{"formula": "SrFe2NAs", "sg": "Cmcm", "case": "P_As, site fraction 1/6", "xc": "r2SCAN meta-GGA", "remark": "doubtful: the cells may be in different spin or electronic states, so their differences needn't come from the stated change", "substitution energy E_sub [eV]": -4.53}
{"formula": "CaTiO3", "sg": "Imma", "case": "As_O (4-fold site), site fraction 1/24", "xc": "DFT (PBEsol)", "substitution energy E_sub [eV]": 8.35}
{"formula": "CaTe3O8", "sg": "C2/c", "case": "P_O (site 2 of 4), site fraction 1/16", "xc": "r²SCAN+D3(BJ)-ATM", "substitution energy E_sub [eV]": 4.37}
{"formula": "Rh3Cu", "sg": "I4/mmm", "case": "Li_Cu, site fraction 1/8", "xc": "HSE06 hybrid DFT", "substitution energy E_sub [eV]": -0.52}
{"formula": "chalcopyrite CuGaS2", "case": "Sn_Ga, site fraction 1/8", "xc": "HSE06 hybrid DFT", "remark": "doubtful: it includes the strain energy of another functional's geometry", "substitution energy E_sub [eV]": 2.31}
{"formula": "two-layer pseudowollastonite (CaSiO3)", "sg": "C2/c", "case": "Sn substituting for Si (site 1 of 2), 1 in 6", "xc": "r2SCAN meta-GGA", "substitution energy E_sub [eV]": 5.68}
{"formula": "chalcopyrite ZnSiAs2", "case": "In_Si, site fraction 1/8", "xc": "r2SCAN meta-GGA", "substitution energy E_sub [eV]": 0.49}
{"formula": "InGaN2", "sg": "Pc", "case": "O substituting for N (site 3 of 4), 1 in 16", "xc": "r2SCAN meta-GGA", "substitution energy E_sub [eV]": -1.75}
{"formula": "ordered MgSiP0.5As1.5", "sg": "C2", "case": "S_P, site fraction 1/4", "xc": "r²SCAN-L", "remark": "doubtful: it includes the strain energy of another functional's geometry", "substitution energy E_sub [eV]": 0.43}
{"formula": "MoSi2", "sg": "Pnma", "case": "As_Si (10-fold site), site fraction 1/16", "xc": "optB86b-vdW", "remark": "doubtful: it includes the strain energy of another functional's geometry", "substitution energy E_sub [eV]": 0.64}
{"formula": "Zr6AuBi2", "sg": "P31m", "case": "Hf_Zr (11-fold site), site fraction 1/18", "xc": "WC", "remark": "doubtful: it includes the strain energy of another functional's geometry", "substitution energy E_sub [eV]": 0.39}
{"formula": "La2Ir3CoSi4", "sg": "P-4m2", "case": "Zr_La, site fraction 1/6", "xc": "GAM", "substitution energy E_sub [eV]": -0.34}